Relaxed structures from a DFT study of a free-standing 0.65 nm diameter [111] nanowire of TaN (Fm-3m); 24 atoms per repeat

They can include metastable forms, forms that only their symmetry keeps from distorting, and reference structures, such as a clean host or a free molecule. Many lattices were held, and may come from another functional.

A wire (12 N and 12 Ta atoms), relaxed in PBEsol:
24
Lattice="7.6204 0 0 0 16.5 0 0 -8.25 14.2894" pbc="T F F"
N 6.326 2.638 5.124
N 1.442 3.912 5.119
Ta 0.486 5.641 5.07
Ta 5.493 4.525 5.358
N 3.828 5.765 5.366
Ta 2.411 2.183 5.554
N 6.43 6.376 5.928
Ta 5.177 1.794 6.368
N 3.89 3.249 6.426
N 1.297 6.445 6.643
Ta 0.038 3.155 6.692
Ta 2.594 4.858 6.8
Ta 4.711 6.727 6.797
N 1.457 1.285 6.894
Ta 7.324 5.608 7.762
N 6.171 2.112 8.065
Ta 5.006 4.077 8.094
Ta 2.186 2.344 8.439
N 3.791 5.984 8.38
N 1.186 4.163 8.593
Ta 7.248 3.121 9.382
N 6.445 4.9 9.472
N 3.67 3.238 9.584
Ta 2.72 4.899 9.563

A wire (12 N and 12 Ta atoms), relaxed in PBEsol:
24
Lattice="7.6204 0 0 0 16.5 0 0 -8.25 14.2894" pbc="T F F"
N 1.268 4.129 4.918
Ta 2.273 2.5 5.211
N 6.32 2.454 5.247
Ta 0.263 5.756 5.212
N 3.843 5.799 5.247
Ta 5.077 4.122 5.322
N 3.81 2.845 6.406
N 6.351 5.394 6.409
N 1.3 1.646 6.646
Ta 0 3.258 6.644
Ta 2.54 4.995 6.641
N 1.239 6.605 6.645
Ta 5.348 1.637 6.704
Ta 4.818 6.611 6.701
Ta 2.544 2.545 8.054
Ta 5.08 4.124 8.15
Ta 0 5.705 8.057
N 6.352 2.199 8.261
N 3.81 6.051 8.257
N 1.269 4.122 8.612
N 3.778 3.318 9.544
Ta 7.358 3.267 9.524
N 6.381 4.932 9.543
Ta 2.802 4.984 9.52

A wire (12 N and 12 Ta atoms), relaxed in r2SCAN:
24
Lattice="7.6204 0 0 0 16.5 0 0 -8.25 14.2894" pbc="T F F"
Ta 0.471 5.692 4.909
N 6.241 2.661 4.967
N 1.417 3.941 5.021
Ta 5.575 4.529 5.1
N 3.788 5.54 5.354
Ta 2.399 2.247 5.484
N 6.358 6.48 5.719
Ta 5.206 1.894 6.352
N 1.327 6.543 6.436
Ta 4.598 6.653 6.646
Ta 0.04 3.229 6.682
N 1.412 1.394 6.839
N 3.606 3.054 6.821
Ta 2.377 4.83 6.901
Ta 7.302 5.812 7.543
Ta 5.065 4.197 7.932
N 6.217 2.247 8.053
N 3.655 5.881 8.31
Ta 2.238 2.396 8.4
N 6.579 5.173 9.308
Ta 7.273 3.393 9.365
N 3.98 3.321 9.492
Ta 2.769 4.706 9.72
N 1.435 3.187 10.121
